When Sb as a dilute alloying solute in Mo3Si4 (No. 139) is calculated with r²SCAN, the solution energy of Sb is 1.42 eV, the enthalpy of solution of Sb at saturation is 1.42 eV and the ΔV per Sb atom is 9.1 Å³.

When Sb as a dilute alloying solute in NZr3 (No. 167) is calculated with r²SCAN, the solution energy of Sb is 0.89 eV, the enthalpy of solution of Sb at saturation is 3.19 eV and the ΔV per Sb atom is 0.3 Å³.

We ran r²SCAN on Sb as a dilute alloying solute in CGaTi6 (No. 148) and found that its solution energy of Sb is -2.12 eV, its enthalpy of solution of Sb at saturation is -0.34 eV and its ΔV per Sb atom is 5.5 Å³.

When Sb as a dilute alloying solute in NTi4Zr (No. 15) is calculated with r²SCAN, the solution energy of Sb is -1.66 eV, the enthalpy of solution of Sb at saturation is 0.59 eV and the ΔV per Sb atom is -3.8 Å³.

When Sb as a dilute alloying solute in C2NTi8 (No. 12) is calculated with r²SCAN, the solution energy of Sb is 1.06 eV, the enthalpy of solution of Sb at saturation is 2.83 eV and the ΔV per Sb atom is 3.4 Å³.

When Sb as a dilute alloying solute in CoGe4Mn (No. 87) is calculated with r²SCAN, the solution energy of Sb is 0.56 eV, the enthalpy of solution of Sb at saturation is 0.67 eV and the ΔV per Sb atom is 8.5 Å³.

When a dilute Sb solute in CuSi (Immm) is calculated with r²SCAN, the solution energy of Sb is 1.01 eV, the enthalpy of solution of Sb at saturation is 1.01 eV and the ΔV per Sb atom is 12.3 Å³.

We ran r²SCAN on a dilute Sb solute in FeCo (Fd-3m) and found that its solution energy of Sb is 0.88 eV, its enthalpy of solution of Sb at saturation is 1.03 eV and its ΔV per Sb atom is 8.9 Å³.

We ran r²SCAN on a dilute Sb solute in Ti2GeSi3 (Pmmn) and found that its solution energy of Sb is 1.39 eV, its enthalpy of solution of Sb at saturation is 1.39 eV and its ΔV per Sb atom is 11.0 Å³.

We ran r²SCAN on Sb as a dilute alloying solute in CoNi7Si8 (No. 2) and found that its solution energy of Sb is 1.28 eV, its enthalpy of solution of Sb at saturation is 1.28 eV and its ΔV per Sb atom is 10.0 Å³.

When Sb as a dilute alloying solute in MgN6Zr5 (No. 12) is calculated with r²SCAN, the solution energy of Sb is 4.33 eV, the enthalpy of solution of Sb at saturation is 4.33 eV and the ΔV per Sb atom is 5.4 Å³.

When Sb as a dilute alloying solute in GaN3Zr4 (No. 194) is calculated with r²SCAN, the solution energy of Sb is -0.92 eV, the enthalpy of solution of Sb at saturation is 0.33 eV and the ΔV per Sb atom is 4.2 Å³.

We ran r²SCAN on a dilute Sb solute in CoIr8 (I4/mmm) and found that its solution energy of Sb is 0.79 eV, its enthalpy of solution of Sb at saturation is 1.44 eV and its ΔV per Sb atom is 5.3 Å³.

We ran r²SCAN on Sb as a dilute alloying solute in CoIr3 (No. 139) and found that its solution energy of Sb is 0.87 eV, its enthalpy of solution of Sb at saturation is 1.52 eV and its ΔV per Sb atom is 8.5 Å³.

We ran r²SCAN on Sb as a dilute alloying solute in CGaV3 (No. 63) and found that its solution energy of Sb is 0.16 eV, its enthalpy of solution of Sb at saturation is 0.80 eV and its ΔV per Sb atom is 6.3 Å³.

When Sb as a dilute alloying solute in MnP-type NiSi is calculated with r²SCAN, the solution energy of Sb is 1.35 eV, the enthalpy of solution of Sb at saturation is 1.35 eV, the ΔV per Sb atom is 10.0 Å³ and the solution enthalpy difference (at saturation minus from the element) is 0.00 eV.

We ran r²SCAN on Sb as a dilute alloying solute in gamma′-AlCu3 and found that its solution energy of Sb is 0.79 eV, its enthalpy of solution of Sb at saturation is 0.79 eV, its ΔV per Sb atom is 9.3 Å³ and its binding energy of the antimony–vacancy complex is 0.40 eV.

When Sb as a dilute alloying solute in GeSi3Ti4 (No. 11) is calculated with r²SCAN, the solution energy of Sb is 1.38 eV, the enthalpy of solution of Sb at saturation is 1.38 eV and the ΔV per Sb atom is 10.8 Å³.